Simulation summary

Within HSE06@PBE, γ-silicon nitride is found to have a calculated E$_{g}$ (direct) of 4.793 eV. When it is measured, the band gap is 5.05 eV (γ, spinel, direct).
Ti4SiPd [P-6m2] (on the lattice of Ru4SiPd) was studied in WC, where its mean density of states in a window of roughly ±0.2 eV centred on E$_{F}$ equals 0.807 states/eV per atom.